Computed values

| compound | case | method | remark | result |
|---|---|---|---|---|
| hydroxylated monoclinic HfO2(-111), with 2.3 terminal OH and 2.3 bridging OH per nm² | surface Hf atom (bonded to 6 O, and to N of the adsorbate; 1.8 Å below the adsorbate-free surface's top heavy atom; one of 2 alike) beside the adsorbed product of the step O-Hf(C5H5)(NMe2)2* + O3 → O-Hf(C5H5)(NMe2)(NMeCH2-OOOH)* (earlier: HfCp(NMe2)3 binds at O-H and loses NMe2 as HNMe2), coverage 0.76 per nm² | r2SCAN+rVV10 | the product may have lower forms | shortest bond length Hf-O 2.09 Å; longest bond length Hf-O 2.25 Å; bond length Hf-N (to the adsorbate) 2.38 Å |
| Σ31 (7-32)[11-2] symmetric tilt grain boundary in CsCl-type RhAl | - | PBEsol + Landauer transport | the same calculation in r2SCAN missed its lab check on pure metals' clean boundaries | specific resistance 3.51 fΩ m²; mean electron reflection probability 61.1 %; Landauer conductance per area 0.1740 ×10¹⁵ S/m² |
| gas-phase ion-pair formation e⁻ + Ti(OtBu)2 → Ti(OtBu)⁺ (rearranged) + OtBu⁻ + e⁻ | - | B2GP-PLYP-D3(BJ)//ωB97X-D3(BJ) | not checked against measurements | thermochemical threshold energy at 0 K 9.46 eV |
| H-covered Ge(111) | reaction Si2H6(g) + H* → SiH3* + SiH4(g) (exchange with a surface group; the molecule's Si atom gives one of its own H atoms to the leaving group, and takes the surface's) at a surface Ge atom, 1.25 nm² cell | rev-vdW-DF2//r2SCAN+rVV10 | not checked against measurements | adsorption energy before reaction (negative if bound) -0.20 eV; reaction energy (from the separated reactants to the separated products) -0.44 eV; reaction energy (from the separated reactants to the adsorbed products, before desorption) -0.59 eV; desorption energy of the gaseous product 0.15 eV |
| aqueous oxidation of the Si-Si bond of SiH2(OH)-SiH2PH2 (a cluster model of phosphorus-doped silicon) by peracetic acid | 3 further explicit waters, etchant at 1 mol/L, multistep oxidation | ωB97M-V/SMD//B3LYP-D4 | this method missed its lab check | Gibbs energy of the reactant complex relative to the separated reactants (25 °C) 16.7 kJ/mol; Gibbs energy of the intermediate relative to the separated reactants (adduct, 25 °C) 74.2 kJ/mol; Gibbs energy of the second transition state relative to the separated reactants (Si-O forms, Si-Si breaks and O-O breaks, 25 °C) 83.7 kJ/mol; Gibbs energy of the product complex relative to the separated reactants (25 °C) -525.2 kJ/mol |
| the gas-phase reaction SiF3(NHiPr) → SiF3(NH2) + propene | - | PBE0-D3(BJ) | not checked against measurements | activation enthalpy at 298 K (one step) 286.7 kJ/mol; activation entropy at 298 K and 1 bar (one step) -3 J/(mol K) |
| CH3CHC(O)CHCHCHCH_ads on iridium (111) | - | rev-vdW-DF2 | this method missed its lab check | formation energy (against CH4(g), H2O(g) and H2(g)) 5.43 eV |
| gas-phase dissociative electron attachment e⁻ + OiPr → MeCHO + CH3⁻ | parent molecule: isopropoxyl radical | CCSD(T)//ωB97X-D3(BJ) | not checked against measurements | thermochemical threshold energy at 0 K 0.16 eV |